Calculated properties

protoenstatite (MgSiO3), S_i by r2SCAN, against HSE06's band edges → EC − ED 4.72 eV, acceptor charge transition level referenced to the VBM 3.92 eV, deepest defect level measured from the nearest band edge 2.71 eV
Cu2MoO4 (space group Fddd), Na_i by r2SCAN, against HSE06's band edges → EC − ED 0.95 eV, acceptor charge transition level referenced to the VBM 1.88 eV, deepest defect level measured from the nearest band edge 0.95 eV